{"formula": "Zn4Si4Bi6SbP", "sg": "P1", "xc": "PBEsol", "heat of formation [eV atom⁻¹]": 0.2}
{"formula": "ordered Sb2S1.5Se0.5Te", "sg": "R3m, #160", "xc": "HSE06+D3(BJ)", "heat of formation [eV atom⁻¹]": -0.2}